{"formula": "a single Cu adatom at a B step (with a triangular microfacet), with Al in every second site of its edge, of Cu(111)", "xc": "PBEsol", "remark": "the same calculation in r2SCAN+rVV10 missed its lab check on metal adatoms; the added element's arrangement is assumed", "adsorption energy of the adatom attached to the step from the lower terrace, free-atom reference (negative = bound) [eV]": -3.793}